First-principles data

When a free-standing Hf0.5Zr0.5O2 slab (parent phase: polar orthorhombic Pca21, orientation: (011), cation layers: 8) (polar axis along [001], Hf and Zr ordered in alternate layers, 1×2 supercell, F⁻ adsorbates (positive face) paired with substitutional F_O (negative face), 3 of each per 75 Å²) is calculated with r2SCAN+rVV10 (remark: not checked against measurements; includes the effect of the field from its faces' net charge), the half the slab's total excess 2D stress along the 5.25 Å lattice vector (tensile positive) is -0.61 N/m, the surface excess stress per side of the slab, at right angles to the 5.25 Å cell axis (negative if compressive) is 3.81 N/m and the magnitude of the excess stress σxy per face (x along the 5.25 Å cell edge) is 0.32 N/m.